Calculated properties

| Crystal | Symmetry | Case | Theory | Remark | Result |
|---|---|---|---|---|---|
| loss of H⁺ from gas-phase AlH(OSiH<sub>3</sub>)⁺ leaving neutral Al(OSiH<sub>3</sub>) | - | - | ωB97M-V//ωB97X-D3(BJ) | not checked against measurements | ΔE<sub>diss</sub>(0 K) 7.86 eV |
| gas-phase dissociative ionization e⁻ + Ti(NH2)2(NMe2) → Ti(NH2)(NMe2)⁺ + NH2 + 2 e⁻ | - | - | PBE0-D3(BJ)//ωB97X-D3(BJ) | not checked against measurements | thermochemical threshold at 0 K 9.99 eV |
| monoclinic (P21/c) HfO2 with La on 6.25% of the cation sites and compensating vacancies on 1.56% of the O sites | - | clamped to the polar phase's (111) plane at -3% biaxial strain, in its own lowest orientation, one quasi-random Hf30La2O63 cell | r2SCAN+rVV10 | - | average Bader charge of La 2.13 e; average Bader charge of Hf 2.71 e; average Bader charge of O -1.36 e |
| diamond-cubic germanium | Fd-3m, cubic | substitutional S, uncharged | r2SCAN | rough, as its electronic state depends on the k-points | shortest S–Ge interatomic distance 2.49 angstrom; distance from S to each of its 2nd to 4th closest Ge neighbours 2.55 angstrom |
| the reaction cyclo[CH(SiCl2)CHCHCHCH]* → (Cp)* + SiCl2* on Ni-terminated δ-Ni2Si(100) (axes b < a < c) | - | - | r2SCAN+rVV10//rev-vdW-DF2 | the same calculation in rev-vdW-DF2 missed its lab check | forward barrier E<sub>a</sub>,fwd, referenced to the adsorbed reactant 1.43 eV |
| amorphous HfO<sub>2</sub> with 6.7 OH/nm² | - | reaction O-H* + SiMe3Cl → O-SiMe3* + HCl (SiMe3Cl = chlorotrimethylsilane), in-plane cell area 1.19 nm² | r2SCAN+rVV10 | not checked against measurements; one patch of a glass that a learned potential made | E(separated products) − E(separated reactants) -0.19 eV |
| (Sc + W)-doped rutile TiO<sub>2</sub> (8-f.u. cell, Ti sites substituted with 2 Sc and 1 W) | - | zero-stress geometry, most favorable configuration found, SG Imm2 | r2SCAN+rVV10 | not checked against measurements | average Ti bond length 1.945 angstrom; shortest Ti bond length 1.829 angstrom; Ti effective coordination number 5.6; maximum deviation of titanium from its ideal crystallographic position 0.19 angstrom; average Sc bond length 2.081 angstrom; shortest Sc bond length 2.032 angstrom |
| gaseous SrCp2 | - | name: bis(cyclopentadienyl)strontium | ωB97M-V//ωB97X-D3(BJ) | not checked against measurements | VIE 8.02 eV; adiabatic ionization energy 7.49 eV; EA (adiabatic) 0.18 eV; vertical detachment energy of the anion 0.30 eV |
| SiO<sub>2</sub> on Si<sub>0.75</sub>Ge<sub>0.25</sub>(001) strained to the silicon lattice | - | Si dangling bond (backed by two Si and one Ge, a model of the Pb1 centre) near the interface, distance from interface 1 into the Si<sub>0.75</sub>Ge<sub>0.25</sub>: 1.0 Å | HISS | one site in one model; the same calculation in HSE06 failed its lab check on Si and SiC | effective Hubbard correlation energy U of the defect at charge 0 1.16 eV |
| 2-atom copper cluster on the (110) surface of silicon, each top Si atom capped by one H | - | most stable flat-lying geometry | r2SCAN+rVV10 | - | closest Cu···Cu contact within the cluster 2.22 angstrom; d<sub>min</sub>(H_surf) 1.62 angstrom; net Bader charge of the cluster 0.00 e; total Hirshfeld spin moment of the cluster 0.0 Bohr magnetons; metal–support adhesion energy of the whole cluster, with the free cluster held in its adsorbed shape (positive if bound) 1.85 eV |
| gas-phase reaction VCl4 + HF → VFCl3 + HCl | - | - | CCSD(T)//PBE0-D3(BJ) | not checked against measurements; the barrier from the reactants' complex may be much higher | single-step enthalpy barrier at 298 K from separated reactants 49.8 kJ mol⁻¹ |
| clean Mo(110) compared with amorphous Ta<sub>2</sub>O<sub>5</sub> with an OH density of 4.7 nm⁻² | - | initial uptake of MoCl5 after the inhibitor ethanol (100 Pa; a layer with a one-molecule gap in each cell wherever it stays), p<sub>precursor</sub> = 10 Pa | transition-state theory on optB88-vdW//r2SCAN+rVV10 (no better than guessing on published processes) | r2SCAN+rVV10 missed its lab check on sticking probabilities; first steps on ideal surfaces, not a film's selectivity; one patch of a glass that a learned potential made; the slab has a lower form; this approach missed its lab check on selectivity; uptake on Mo(110) is rough; uptake on Ta2O5 is rough | log10(R_Mo(110)/R_Ta<sub>2</sub>O<sub>5</sub>) for uptake at 400 °C 2.9 |
| aqueous-phase reaction of HF<sub>2</sub>⁻ with SiH<sub>2</sub>(SiH<sub>3</sub>)-SiH<sub>3</sub> (Si cluster model) that breaks the Si-Si bond | - | 3 additional explicit water molecules, 1 M etchant, associative mechanism | LC-ωPBE-D3(BJ)/SMD//B3LYP-D4 | this method missed its lab check | Gibbs energy ΔG of the post-reactive complex relative to the reactants at infinite separation (25 °C) -45.9 kJ mol⁻¹ |
| acetylacetonate species AlH<sub>2</sub>(acac) adsorbed on the (110) face of molybdenum | - | acac: acetylacetonate | rev-vdW-DF2 | some starts fell apart, so it may be short-lived | d(Al_ads–Mo_surf), shortest 2.67 angstrom; d(C_ads–Mo_surf), shortest 2.22 angstrom; d(O_ads–Mo_surf), shortest 2.11 angstrom; d(H_ads–Mo_surf), shortest 1.84 angstrom; length of the longest C-C bond within the adsorbed species 1.51 angstrom; d_Al–O of the adsorbed species 1.92 angstrom |
| alpha-alumina | - | H at an interstitial site adjacent to a missing O atom, C1-symmetric defect with net charge -3 | HSE06 at r2SCAN's lattice | - | minimum H-Al bond distance at the defect site 1.583 angstrom |
| free-standing α-Ga<sub>2</sub>O<sub>3</sub> in the corundum structure (R-3c, (11-20) slab, thickness = 3 cation layers) | - | indexing cell: 5.0 × 5.0 × 13.4 Å, adsorbates: none | one-shot HSE06 on r2SCAN+rVV10 orbitals and geometries | not checked against measurements; it may have no barrier to the lower form; only metastable; the k-mesh can miss a band edge | mean IE of the two faces 8.26 eV; E<sub>vac</sub> − E<sub>CBM</sub> averaged over both faces 5.01 eV; theoretical band gap E<sub>g</sub> (counting any surface states) 3.2 eV |
| Al(N(CH3)2)Cp adsorbed on Al-terminated γ-TiAl(110) | - | - | rev-vdW-DF2 | - | length of the longest C-C bond within the adsorbed species 1.46 angstrom |
| ordered Hf<sub>0.5</sub>Zr<sub>0.5</sub>O<sub>2</sub> | Pc, monoclinic | F on the O site adjacent to C on the O site, polar orthorhombic phase, Hf and Zr in alternate (001) planes, charge +1, on the O site with 2 Zr at 2.04 to 2.16 Å and 1 Hf at 2.13 Å and the O site with 2 Hf at 2.04 to 2.13 Å and 1 Zr at 2.17 Å | r2SCAN | such values missed their lab check, which had only other elements | initial-state ΔBE(Zr 3d) vs. defect-free crystal (single atom at r = 1.8 Å from defect center) -0.48 eV; initial-state ΔBE(Zr 3d) vs. defect-free crystal (single atom at r = 2.5 Å from defect center) -0.47 eV; initial-state ΔBE(Hf 4f) vs. defect-free crystal (single atom at r = 2.7 Å from defect center) 0.33 eV; initial-state ΔBE(Hf 4f) vs. defect-free crystal (single atom at r = 2.9 Å from defect center) 0.42 eV; initial-state ΔBE(Hf 4f) vs. defect-free crystal (single atom at r = 3.5 Å from defect center) -0.05 eV; initial-state ΔBE(Hf 4f) vs. defect-free crystal (single atom at r = 3.7 Å from defect center) 0.02 eV |
| a-InGaZnO<sub>4</sub> model prepared by cooling at 270 K/ps | - | Zn atom (bonded to 4 O at 1.91 to 2.00 Å), pristine structure from quench run 6 | r2SCAN with semicore states | such values missed their lab check; a learned potential made the glass | ⁶⁷Zn quadrupole coupling constant (C_Q) -22.5 MHz |
| nickel monosilicide | Pnma, orthorhombic | Ni–Si vacancy pair | PBEsol | the same calculation in r2SCAN missed its lab check on diffusion in compounds; a lower path may exist | c-axis migration barrier 0.95 eV; activation energy for diffusion along c (formation + migration), stoichiometric crystal at 300 °C 3.53 eV |
| hydroxylated (0001) slab of wurtzite ZnO (bridging OH: 5.6 nm⁻²) | - | In atom (in CH4InO; bonded to O and C, and to 2 O of the surface) of the adsorbed product of the step O-InMe2* + H2O → O-InMe(OH)* + CH4 (earlier: InMe3 binds at O-H and loses Me as CH4), 0.92 nm⁻² coverage | r2SCAN on r2SCAN+rVV10 geometries | the slab has an unscreened polarization field; the product may have lower forms | ground-state Bader charge of In 1.62 e; Bader charge on core-ionised In, counting the hole's positive charge 2.02 e; increase in the adsorbate's Bader electron population with the core hole (an overestimate of the charge transfer) 0.34 |
| adsorbate-free Si(001)-(2×1) with one Sb atom immediately below the reaction site | - | reaction AsH3(g) → AsH2* + H* (dissociative adsorption) at the two atoms of one dimer (bare Si and bare Si), in-plane supercell area 2.36 nm² | RPBE//r2SCAN+rVV10 | r2SCAN+rVV10 missed its lab check on barriers; its electronic state is in doubt | activation barrier relative to the adsorbed state 0.62 eV; apparent barrier referenced to separated reactants 0.22 eV; activation energy of the reverse reaction 1.84 eV |
| gas-phase reaction P(OH) → P + OH | - | - | a collision-limit estimate on CCSD(T)//PBE0-D3(BJ) | not checked against measurements | upper bound on log10(k∞/s⁻¹) at 200 °C -23.2; upper bound on log10(k∞/s⁻¹) at 300 °C -16.5; upper bound on log10(k∞/s⁻¹) at 400 °C -11.7 |
| gas-phase reaction Ru(cyclo[CHCHCHCHN])(EtCp) + SiH(NH2)3 → RuH(EtCp) + Si(NH2)3(cyclo[NCHCHCHCH]) | - | second reactant: a molecular model of a hydride on nitride; surface modeled: silicon nitride | ωB97M-V//ωB97X-D3(BJ) | not checked against measurements; the saddle lies below the separated products; another of the model's groups binds in the highest saddle, which may lie too low | enthalpic barrier at 298 K from infinitely separated reactants along the singlet reaction path 53.6 kJ mol⁻¹ |